DFT results

CuZnF5 (C2/c) by r2SCAN => electron density-of-states effective mass 4.6 m₀, N_c at 300 K 2.5e+20 cm⁻³, CB1–CB2 separation within the CBM spin channel 0.03 eV, hole mass 2.2 m₀, m_h* (DOS) 4.7 m₀, hole effective density of states (Nv) at 300 K 2.6e+20 cm⁻³
Li3PmHo2Te6 (C2/m) by r2SCAN+rVV10 => electron density-of-states effective mass 1.1 m₀, N_c at 300 K 2.7e+19 cm⁻³, energy difference between the first and second conduction bands 0.39 eV, hole mass 0.56 m₀, m_h* (DOS) 1.4 m₀, hole effective density of states (Nv) at 300 K 4.4e+19 cm⁻³